Calculations on Er2Rh2Th2HfO12 [C2/m, monoclinic] with r2SCAN yield a density of 9.25 g/cm³ and an energy above competing phases of 98 meV/atom.

With r²SCAN+rVV10, we obtain for Cu3SI [P2_1, monoclinic] a density of 6.04 g/cm³, an energy above competing phases of 43 meV/atom and a cohesive energy of 3.55 eV/atom.

With r2SCAN, we obtain for AgZn2GaO4 [Pmn21] a density of 6.11 g/cm³, an energy above competing phases of 61 meV/atom and a cohesive energy of 3.97 eV/atom.

With r2SCAN, we obtain for Y5Al3 [P6_3/mcm, hexagonal] a density of 3.96 g/cm³, an energy above competing phases of 43 meV/atom, a cohesive energy of 4.26 eV/atom and a states at Fermi level of 1.00 per eV per atom.

Calculations on Rb4ZrSe4 [P4_2/nmc, tetragonal] with r²SCAN+rVV10 yield a density of 3.65 g/cm³, an energy above competing phases of -29 meV/atom and a cohesive energy of 3.74 eV/atom.

Calculations on MgRuSn2 [Cmcm, orthorhombic] with r2SCAN yield a density of 7.60 g/cm³, an energy above competing phases of 16 meV/atom, a cohesive energy of 3.79 eV/atom and a states at Fermi level of 0.25 per eV per atom.

With r2SCAN, we obtain for PrRhCd2 [Cmcm] a density of 8.73 g/cm³ and a states at Fermi level of 0.569 per eV per atom.

Calculations on FeCo2Si2 [Pmma, orthorhombic] with r2SCAN yield a density of 6.57 g/cm³, an energy above competing phases of 153 meV/atom, a cohesive energy of 4.95 eV/atom and a states at Fermi level of 0.52 per eV per atom.

With r²SCAN+rVV10, we obtain for Na2MgBr2Cl2 [Cmmm, orthorhombic] a density of 2.89 g/cm³, an energy above competing phases of 18 meV/atom and a cohesive energy of 3.34 eV/atom.

Calculations on Y2Cu2Cd [P4/mbm, tetragonal] with r2SCAN yield a density of 6.60 g/cm³, an energy above competing phases of 14 meV/atom, a cohesive energy of 3.73 eV/atom and a states at Fermi level of 0.88 per eV per atom.

With r2SCAN, we obtain for Ag16Cu8OsO4(PO4)7 [P1, triclinic] a density of 6.36 g/cm³, an energy above competing phases of 93 meV/atom and a cohesive energy of 4.27 eV/atom.

With r²SCAN+D4, we obtain for As3Te4 [R-3m, rhombohedral] a density of 6.50 g/cm³, an energy above competing phases of 83 meV/atom and a states at Fermi level of 0.50 per eV per atom.